Calculated properties

## Pmmn CrSBr(001) on F-43m GaAs(110)
r2SCAN+rVV10 results
interface separation energy: 0.162 J/m2
shortest distance across the interface: 3.67 Å
interfacial dipole: 0.200 eV

## Ru (10-11) covered by In (110), fit 4
r2SCAN+rVV10 results
interface separation energy: 3.12 J/m2
shortest distance across the interface: 2.69 Å
contact potential V_c: -0.865 eV

## Pnma Sr3SiO(010) on Fm-3m BaS(100)
r2SCAN+rVV10 results
interface separation energy: 0.732 J/m2
shortest distance across the interface: 2.54 Å
interfacial dipole: 0.216 eV

## HfSe3/ZrNCl van der Waals heterostructure
HSE06 with r2SCAN's spin-orbit shift results
calculated band gap of ZrNCl: 2.88 eV
calculated band gap of HfSe3: 1.05 eV

## P63/mmc Ti(10-10) on Pbcn CaB2O4(001), fit 2
r2SCAN+rVV10 with HSE06 band edges results
remark: this method failed a lab check: a barrier's change between two metals on one substrate
barrier height Φ_Bn: 2.50 eV
barrier height Φ_Bp: 4.72 eV

## ZrS3 (001) covered by RbLuO2 (10-14)
r2SCAN+rVV10 with HSE06 band edges results
VBO (RbLuO2 − ZrS3): 0.969 eV
CBO (RbLuO2 − ZrS3): 4.17 eV

## InGaP2 (100) [zincblende (110)] covered by NaBr (100)
r2SCAN+rVV10 with HSE06 band edges results
VBO (NaBr − InGaP2): -2.00 eV
CBO (NaBr − InGaP2): 1.56 eV

## TeO2 on MoSeS
r2SCAN+rVV10 with HSE06 band edges results
remark: this method failed a lab check: barrier for holes
VBO (MoSeS − TeO2): 0.347 eV